Calculated properties

formula	space group	theory	energy to give off solid I by the RPA [eV per I atom]
SnI2Cl2	C2/c	the RPA on a reaction (on r2SCAN's orbitals)	0.21